Calculated properties

DFT (PBEsol) run on RhPdNiAl [F-43m, no. 216] finished: magnetic moment = 0.19 μB per atom
HSE06 hybrid DFT run on CoTeO3 [Pnma], (100) surface, 12.0 Å film (remark: not the ground state) finished: magnetic moment = 0.60 μB per atom
SOGGA run on quaternary Heusler TiFeCoSn, (110) face, 6.3 Å thin film finished: magnetic moment = 0.42 μB per atom
r2SCAN meta-GGA run on ScFeIrRh [F-43m, no. 216] finished: magnetic moment = 1.17 μB per atom
DFT (PBEsol) run on V2SnO6 [P-31m, no. 162] finished: magnetic moment = 0.20 μB per atom
HSE06 hybrid DFT run on VNbO4 [I41/a], (001) surface, 5.1 Å film finished: magnetic moment = 0.33 μB per atom
r2SCAN meta-GGA run on Li2NiO2, (0001) film, t ≈ 10 Å, outermost Li atoms replaced with Na finished: magnetic moment = 0.38 μB per atom
r2SCAN meta-GGA run on MnRhP [Pnma, no. 62], (001) face, 14.0 Å thin film finished: magnetic moment = 1.20 μB per atom